Computed values

* reaction Zr(Cp)* → Zr* + (Cp)* on Al-terminated D023-ZrAl3(110): rev-vdW-DF2 Zr-C bond length in the transition state (breaking bond) 3.96 Å, rigid-slab imaginary frequency at the first-order saddle point, given as a positive number 56 1/cm, net QTAIM charge on the adsorbate in the transition state -0.14 e, E_ZPE(TS) − E_ZPE(IS) -0.06 eV